Computed values

At the MACE-MPA-0 (machine-learned potential) level, fcc Fe (remark: not the ground state) shows a Hill-averaged shear modulus GH of 75.59 GPa, a VRH-averaged elastic modulus E of 162.3 GPa, an elastic constant C11 of 113.7 GPa, an elastic constant C12 of 38.26 GPa, an elastic constant C44 of 120.0 GPa and a polycrystalline Poisson's ratio ν (Hill average) of 0.073. Experiment gives Fe (Fm-3m) a Young's modulus of 120 GPa (austenite (fcc), 1185 K, dynamic technique), a C11 of 154 GPa (γ (fcc), single crystal, 1428 K, adiabatic, approximate), a C12 of 122 GPa (fcc, 1428 K) and a C44 of 77 GPa (fcc, 1428 K). Experiment gives Fe (Im-3m) a shear modulus of 82 GPa (polycrystal, electrolytic). Experiment gives Fe (α) a Poisson's ratio of 0.29 (298 K, isotropic solid).
At the SevenNet-l3i5 (machine-learned potential) level, Ba2NbRuO6 in Fm-3m shows a Hill-averaged shear modulus GH of 71.47 GPa, a VRH-averaged elastic modulus E of 187.4 GPa, an elastic constant C11 of 276.7 GPa, an elastic constant C12 of 110.0 GPa, an elastic constant C44 of 64.50 GPa and a polycrystalline Poisson's ratio ν (Hill average) of 0.311.